Simulation summary

According to DFT-r2SCAN, Ca$_6$PbO$_8$ (space group Fm$\bar{3}$m) has a n(Pb 6s) per atom summed over filled states of 1.1, a normalized first moment of the occupied Pb 6s projected density of states about the VBM of -6.60 eV, a n(Pb 6p) per atom summed over filled states of 1.0, a normalized first moment of the occupied Pb 6p projected density of states about the VBM of -2.74 eV, a n(O 2p) per atom summed over filled states of 5.3 and a normalized first moment of the occupied O 2p projected density of states about the VBM of -1.23 eV.
At the r2SCAN+SOC level, Na$_3$Cd$_3$ReO$_8$ (space group R$\bar{3}$m) shows a spin splitting of the valence band of 0.00 meV, a valence-band spin-splitting coefficient α of 0.00 eV Å, a spin-splitting energy ΔE (CB) of 0.00 meV and a spin-splitting parameter α of the conduction band of 0.00 eV Å.
According to DFT-r2SCAN, Hf$_4$NiGa (space group P4/mcc) has a net spin magnetisation including spin-orbit coupling of 0.36 μB per formula unit.
At the DFT-r2SCAN level, NiRh4Ir (space group Cmc21) shows a theoretical band gap of 0.00 eV.
At the DFT-r2SCAN level, RhPdPt$_2$ (space group R$\bar{3}$m) shows a L* of 89, a CIELAB a* of 0.00, a CIE 1976 b* coordinate of 3 and a C* value in CIELAB color space of 3.
At the DFT-r2SCAN level, VCo$_2$Rh (space group P4/mmm) shows a K$_0$ of 207 GPa.
According to DFT-r2SCAN, Y12Fe6Bi (space group Im-3) has a Drude plasma energy ħΩ_p of 1.60 eV, an rms electron group velocity at E$_F$ of 1.63 ×10⁵ m/s, a product of resistivity and mean free path of 35.7 ×10⁻¹⁶ Ω m² and a spin polarization of the current of 49 %.
At the DFT-r2SCAN level, Ta$_3$Co$_3$C (space group Fd$\bar{3}$m) shows an atomic volume of 12.9 Å³ per atom.